{"compound": "YTe2", "space_group": "P4/nmm", "system": "(100) surface, 6.6 Å film", "method": "optPBE-vdW", "calculated band gap [eV]": 0.00}